Calculated properties

Compound; Space group; System; Method; Remark; Result
inverse Heusler Mn2RuSn; F-43m; -; PET-OMat-S (machine-learned potential); without LO-TO splitting; highest Γ-point phonon frequency 221 cm⁻¹
ordered Cs0.5KRb0.5AuP; Pm; -1% (001) biaxial strain; DFT (PBEsol); -; "strain energy Es 0.412 meV/atom; average in-plane stress (tensile positive) -0.224 GPa"
Y2ZrIn2; Immm; -; TM; -; density of states within about 0.2 eV of the Fermi energy 1.152 states/eV per atom
Sc2PBi; P6_3/mmc; -; DFT (r2SCAN); -; density of states within about 0.2 eV of the Fermi energy 0.427 states/eV per atom
KAgCdSeS; P-1; -; PET-MAD-S 1.6+D3(BJ) (machine-learned potential); -; "G_Hill 8.30 GPa; Young's modulus E in the Hill approximation 22.09 GPa; largest normal-mode wavenumber at the simulation cell's Brillouin-zone center 336.4 cm⁻¹; Poisson's ratio from the Hill-averaged bulk and shear moduli 0.331; polycrystalline longitudinal elastic wave velocity vl 2.668 km s⁻¹; polycrystalline shear wave velocity 1.342 km s⁻¹"
CaCu2SiTe4; I-42m; -; DFT (r2SCAN); -; electron effective mass m* 0.58 m₀
TiCoGe; P-62m; -; DFT (PBEsol); doubtful: the average over energy may be far from the value at the Fermi level itself, and can even change the other way; density of states within about 0.2 eV of the Fermi energy 0.814 states/eV per atom
SrAg2Se2; P-3m1; -; DFT (r2SCAN); -; cell volume per atom 25 Å³/atom
Fr2AuCl5; P4/mmm; same cell size and shape as Fr2CuCl5; DFT (r2SCAN); -; lowest zone-center optical phonon frequency (negative if imaginary) 38.33 cm⁻¹
In3TaS4; I-43m; -; DFT (r2SCAN); -; "mass density 4.866 g cm⁻³; average nearest-neighbor distance 2.591 Å; a-axis length 7.641 Å; mean distance between the indium site and the 4 closest atoms 3.120 Å"
CsRbLi4Sb2; Pmm2; -; DFT (PBEsol); -; electron effective mass m* 0.23 m₀
SrAgSCl; P4/nmm; [001] axis strained uniaxially by +1.2%; r²SCAN+D3(BJ)-ATM; without LO-TO splitting; highest Γ-point phonon frequency 280 cm⁻¹
W4MoC4; I4/m; same cell size and shape as Ta4MoC4; hybrid DFT (HSE06); without LO-TO splitting; highest Γ-point phonon frequency 719 cm⁻¹
ordered Mg0.5Cd0.25Zn0.25Te; Amm2; -; r²SCANh+SOC; -; computed band gap 2.2 eV
AlNbO4; F-43m; -; DFT (PBEsol); -; bulk modulus 95 GPa
MgYFe4; F-43m; -; DFT (r2SCAN); -; "mass density 5.918 g cm⁻³; average nearest-neighbor distance 2.697 Å; a-axis length 7.229 Å; mean distance between the iron site and the 6 closest atoms 2.556 Å"
InAsS4; I-4; -; r²SCAN+D4; -; electron effective mass m* 0.84 m₀
RaMgSbH; P3m1; -; DFT (PBEsol); -; ΔEf -0.7 eV/atom
cubic spinel cadmium indate; -; [001] axis strained uniaxially by -0.5%; PET-OMat-S (machine-learned potential); -; "strain energy Es 0.101 meV/atom; longitudinal stress in uniaxial tension (+) or compression (−) -0.435 GPa"
Ti3WC3N; R3m; -; PET-OMat-S (machine-learned potential); -; ΔEf -0.9 eV/atom
Sr3Hf3Sb2P4; P-1; -; hybrid DFT (HSE06); -; bulk modulus 69 GPa
RbAg3Te2; P-3m1; +1.6% biaxial strain in the (0001) plane; r²SCAN+D4; without LO-TO splitting; highest Γ-point phonon frequency 224 cm⁻¹
ordered Cu2Sn0.5Ge0.5S3; Cm; +2% (100) biaxial strain; hybrid DFT (HSE06); -; cell volume per atom 20 Å³/atom
beryllium chloride; I-42d; -; DFT (r2SCAN); -; computed lowest direct bandgap 7.132 eV